DFT results

With DFT-PBEsol, we obtain for a 2D sheet of AlGa₂Sb₃Se₉ (remark: doubtful) an electron affinity of 5.03 eV.
With DFT (r2SCAN), we obtain for a 2D sheet of WS₂ an electron affinity of 3.99 eV.
With optB88-vdW, we obtain for a 2D sheet of SnSe₂ (with the lattice vectors of ZrSe₂) an electron affinity of 5.42 eV.
With hybrid DFT (HSE06), we obtain for a 2D sheet of ScSb₃Se₂Te₄ (remark: doubtful) an electron affinity of 3.92 eV.
With DFT-PBE, we obtain for a 2D sheet of MoSe₂ (biaxial strain ε∥ = +1%) an electron affinity of 4.01 eV.
With HSE06@PBE, we obtain for a 2D sheet of SnSSe an electron affinity of 5.18 eV.
Calculations on a 2D sheet of GeSSe (with the lattice vectors of PtSSe) with PBE+rVV10L yield an electron affinity of 5.91 eV.
With DFT-PBE, we obtain for a 2D sheet of GeS (+1.6% in-plane uniaxial strain perpendicular to the shortest lattice vector, other dimensions fixed) an electron affinity of 3.24 eV.
With DFT-PBEsol, we obtain for a 2D sheet of PtS₂ an electron affinity of 4.60 eV.
Calculations on a sheet of HfZrS4 with DFT (LDA) yield an electron affinity of 5.52 eV.
Calculations on a 2D sheet of SnCdS₂ with vdW-DF-cx (remark: doubtful) yield an electron affinity of 4.08 eV.
Calculations on a 2D sheet of Hf₂SnS₆ (with the lattice vectors of Hf₂TiS₆) with rev-vdW-DF2 yield an electron affinity of 5.46 eV.
With DFT-PBE, we obtain for a 2D sheet of ordered W₀.₅Mo₀.₅S₂ (in-plane uniaxial ε = +0.75%, ⊥ shortest lattice translation) an electron affinity of 4.04 eV.
Calculations on a 2D sheet of ordered ZrSe₁.₅S₀.₅ with DFT-PBEsol yield an electron affinity of 5.28 eV.
With AM05, we obtain for a 2D sheet of WMo₂Re₂S₁₀ (biaxial strain ε∥ = +3.6%) an electron affinity of 4.51 eV.
With DFT-PBEsol, we obtain for a 2D sheet of SnS (with the lattice vectors of PbS) an electron affinity of 3.38 eV.
With DFT-PBE, we obtain for a 2D sheet of MoS₂ (biaxial strain ε∥ = +1.6%) an electron affinity of 4.46 eV.
Calculations on a sheet of HfTiS2Se2 (+3% biaxial strain in its plane) with DFT-PBEsol (remark: doubtful) yield an electron affinity of 5.49 eV.
With DFT-PBE, we obtain for a 2D sheet of CdI₂ an electron affinity of 3.94 eV.
With HSE06@PBE, we obtain for a 2D sheet of YLuCl₆ (biaxial strain ε∥ = +1.5%) an electron affinity of 2.46 eV.
Calculations on a 2D sheet of GeScSbTe₄ with DFT (LDA) (remark: doubtful) yield an electron affinity of 5.24 eV.
With DFT (LDA), we obtain for a 2D sheet of Bi₃SbTe₆ (biaxial strain ε∥ = +1%) an electron affinity of 4.55 eV.
Calculations on a 2D sheet of GeTe (biaxial strain ε∥ = +1.5%) with SCAN yield an electron affinity of 3.53 eV.
Calculations on a sheet of CdSn3O4 (on the lattice of MgSn3O4) with DFT-PBEsol (remark: doubtful) yield an electron affinity of 3.88 eV.